| formula | space group | system | method | remark | result |
|---|---|---|---|---|---|
| A15 Cr3Pt | Pm-3n | - | PBEsol | - | compression modulus 285 GPa |
| Zn₂SnSeS₃ | No. 8 | - | PBEsol+D3 | - | ΔEf -0.60 eV per atom |
| CdI2-type HfTe₂ | - | 0.5 GPa | LDA | - | lowest Γ-point phonon frequency excluding acoustic modes (imaginary reported as negative) 106.8 cm^-1 |
| LaYGaIn | No. 216 | - | PBEsol | - | compression modulus 62 GPa |
| AlYGaSn | No. 47 | - | WC | doubtful | average DOS within approximately ±0.2 eV of the Fermi level 0.322 states/eV per atom |
| BaCd₂O₃ | No. 71 | - | r2SCAN+D3(BJ)-ATM | doubtful | direction-averaged optical dielectric constant 4.836; long-wavelength refractive index n∞ averaged over polarisation directions 2.199 |
| antiperovskite Mn3PtN | Pm-3m | - | PBEsol | not the ground state; without LO-TO splitting | highest optical phonon frequency at Γ 556 cm^-1 |
| Cd4Zn2Al | I4/mmm | - | mBEEF | - | average DOS within approximately ±0.2 eV of the Fermi level 0.345 states/eV per atom |
| GdGaO3 | C2/m | - | r2SCAN | - | highest Γ-point phonon frequency of the simulation cell 711.6 cm^-1; maximum site-projected spin moment 6.899 μB |
| ScRuGa | No. 63 | - | optB88-vdW | doubtful: it includes the strain energy of another functional's geometry | ΔEf -0.56 eV per atom |
| InSbS3 | C2/m | - | rVV10 | - | conduction-band effective mass 0.42 m_0 |
| Ta₃Pd | No. 223 | - | optB88-vdW | - | ΔEf -0.15 eV per atom |